Simulation summary

When Os on Zr's site in monoclinic ZrO2 (P21/c) (charge -2) is calculated with r²SCAN (remark: such values missed their lab check), the initial-state O 1s core-level binding energy shift relative to the pristine crystal for an atom 2.9 Å from the defect center is -0.90 eV, the initial-state O 1s core-level binding energy shift relative to the pristine crystal for an atom 3.4 Å from the defect center is -0.29 eV, the initial-state O 1s core-level binding energy shift relative to the pristine crystal for an atom 3.7 Å from the defect center is -0.30 eV, the initial-state O 1s core-level binding energy shift relative to the pristine crystal for an atom 4.3 Å from the defect center is -0.48 eV and the initial-state O 1s core-level binding energy shift relative to the pristine crystal for an atom 4.6 Å from the defect center is -0.46 eV.
We ran PW6B95-D3(BJ)//ωB97X-D3(BJ) on the gas-phase protolysis B(CH3)2(OH) + H2O → B(CH3)(OH)2 + CH4 and found that its reaction enthalpy ΔH$_r$ (298 K) is -134.5 kJ mol⁻¹.